Simulation summary

CaRh4Ge6 in I-42m / r²SCAN / formation enthalpy: -0.57 eV/atom
trigonal BaMnPuO₆ in P3̄1c / r2SCAN+U / formation enthalpy: -2.54 eV/atom
rhombohedral Pb₄SnPoS₄ in R3m / r2SCAN+rVV10 / formation enthalpy: -0.54 eV/atom
tetragonal Cs₃BeF₅ in I4/mcm / r²SCAN / formation enthalpy: -3.21 eV/atom
Ba3Sr2CaTe6 in C2/m / r2SCAN+rVV10 / formation enthalpy: -2.04 eV/atom
VFe2Pd8 in C2/m / r²SCAN / formation enthalpy: -0.19 eV/atom
rhombohedral TaV₂W₂ in R3̄m / r²SCAN / formation enthalpy: -0.04 eV/atom
LaAg8In3 in P3m1 / r²SCAN / formation enthalpy: -0.11 eV/atom
tetragonal RaLa₂FeS₅ in I4/mcm / r²SCAN / formation enthalpy: -2.07 eV/atom
LiThNSe in R-3m / r²SCAN / formation enthalpy: -1.91 eV/atom
Sc3Zr2Ni2 in C2/m / r²SCAN / formation enthalpy: -0.26 eV/atom
Mg3RhGa in Pmmn / r²SCAN / formation enthalpy: -0.35 eV/atom
tetragonal CaZr₄Ru₅ in P4/mmm / r²SCAN / formation enthalpy: -0.55 eV/atom
triclinic ZnGa₂TeSe₃ in P1 / r2SCAN+rVV10 / formation enthalpy: -0.67 eV/atom
tetragonal RbAu₄In₂ in I4/mcm / r²SCAN / formation enthalpy: -0.31 eV/atom
LaPtGa6 in P4/mmm / r²SCAN / formation enthalpy: -0.65 eV/atom